Computed values

r2SCAN+rVV10 run on Tl3AsBr6 [P21/c, monoclinic] finished: theoretical least direct gap = 2.02 eV, theoretical band gap with spin-orbit coupling = 1.77 eV